Computed values

Q: What does PET-OMat-S (machine-learned potential) give for TiRu2Al3 [P4/mmm, No. 123]?
A: The volume per atom is 14.6 Å³/atom.

Q: What does HSE06 hybrid DFT give for MgLaCuP2 [Cm]?
A: The volume per atom is 20.7 Å³/atom.

Task: estimate the SG4 result for AlTiTa [P4/nmm].
Answer: volume per atom 16.8 Å³/atom

Q: What does r2SCAN meta-GGA give for Li2Ge2AsP [Pm]?
A: The volume per atom is 19.6 Å³/atom.